Computed values

* TaNbWMo (I4/mmm), -1.5% biaxial strain in the (001) plane, other dimensions held: DFT-r2SCAN average nearest-neighbor distance ⟨d_NN⟩ 2.757 Å, distance from tungsten to the closest atom in its first coordination shell 2.763 Å, d_max from W to its first coordination shell 2.772 Å
* Ti2Zr4B3C (C2), on the lattice of Hf2Zr4B3C: DFT-r2SCAN average nearest-neighbor distance ⟨d_NN⟩ 2.319 Å, average nearest-neighbor distance at the 4-coordinate Ti site 2.316 Å